Computed values

RPBE ΔSCF on r2SCAN+rVV10 geometries gives a Cl atom (in Cl4W; bonded to W, and to Ni of the surface; Cl-W 2.31 Å, Cl-surface Ni 2.29 Å) of reacted WCl5 (split into Cl4W (on Ni and Si) and Cl (on Si)) on bare (010) surface of NiSi (space group Pnma, b < a and b < c) (surface concentration Γ = 0.89 nm⁻²) (remark: its lab check passed, but had no case like this; the thin slab distorts; the surface is metastable, as it has a lower form; other products may be lower) a Cl 2p3/2 core-level binding energy (CLBE, Fermi-level reference, aligned to one measured peak) of 199.13 eV.

HSE06 on r2SCAN geometries predicts that an In atom (neighbours O at 2.05, 2.09, 2.11 and 2.11 Å; nearest metal Ga at 3.18 Å; 4.82 Å from the defect) at an O vacancy holding one H (charge 0; as H on metal; the missing O was bonded to 1 In and 2 Ga; nearest metals Ga at 1.8 Å, In at 2.2 Å, Ga at 2.3 Å, Ga at 3.3 Å and Ga at 3.7 Å) in amorphous In-Ga oxide (In:Ga = 1:2) (remark: a learned potential made the glass; this form is never the stable one in HSE06) has a s-projected atomic spin population (PAW sphere) of 0.005 electrons, an atomic p spin population (PAW sphere) of 0.008 electrons and a l = 2 spin population in the atom's PAW augmentation sphere of 0.007 electrons.